Calculated properties

Crystal; Symmetry; Case; Method; Remark; Result
trigonal CuMgNaF₆(112̄0) slab; P312; 10.3-Å-thick slab; SevenNet-l3i5 (machine-learned potential); -; surface energy 0.48 J m⁻²
HfTi2O; Cmmm; (100) surface, 9.2 Å film; PBEsol; -; workfunction 4.01 eV
ilmenite-type VCuO₃; R3̄; Ti_Cu defect, sublattice concentration 1/8; HSE06; doubtful: the cells may be in different spin or electronic states, so their differences needn't come from the stated change; "calculated width of the largest electronic gap close to E_F 1.137 eV; calculated HOMO-LUMO energy gap ΔE_HL 1.137 eV"
tetragonal Co₅Fe(110) slab; P4/mmm; 6.9-Å-thick slab; PBEsol; -; "mean NN distance 2.409 Å; film thickness (nucleus to nucleus) 5.290 Å; separation of the closest pair of atoms 2.390 Å"
LiBa4Ta3O12; Im-3m; neutral O vacancy (5-fold site), 40-atom cell; MGGAC; doubtful: the moment doesn't fit the electron count, so bands are partly filled on this k-mesh; "net spin magnetic moment per cell 1.552 μB; maximum local spin moment 0.278 μB"
Ag2FeSiS4; Pc; -; GW (G0W0 from HSE06); -; "calculated width of the largest electronic gap close to E_F 2.620 eV; calculated HOMO-LUMO energy gap ΔE_HL 2.620 eV"
orthorhombic ordered Ca₄Mg₂.₅Zn₀.₅; Cmmm; -; GAM; -; calculated band gap E_g 0.00 eV
tetragonal ordered Cd₀.₅Hg₀.₅Te; I4̄2d; Ga_Cd defect, sublattice concentration 1/8; MACE-MPA-0 (machine-learned potential); -; substitution energy E_sub 0.59 eV
KMgCuS2; P2/c; neutral Cu vacancy, 40-atom cell; r2SCAN; -; "calculated width of the largest electronic gap close to E_F 2.157 eV; calculated HOMO-LUMO energy gap ΔE_HL 0.616 eV"
cubic AlCoTaLi; F4̄3m; neutral V_Al defect, 32-atom supercell, referenced to the pure elements; HSE06; doubtful: it includes the strain energy of another functional's geometry; defect formation enthalpy ΔH_f 5.35 eV
rhombohedral LaHCl₂; R3m; neutral V_La defect, 28-atom supercell, referenced to the pure elements; HSE06+D3(BJ); doubtful: it includes the strain energy of another functional's geometry; defect formation enthalpy ΔH_f 9.02 eV
rhombohedral ordered In₀.₄Ga₀.₆P₀.₆As₀.₄; R3m; neutral V_Ga defect (site 3 of 3), 40-atom supercell, referenced to the pure elements; r2SCAN+D3(BJ)-ATM; doubtful; defect formation enthalpy ΔH_f 4.44 eV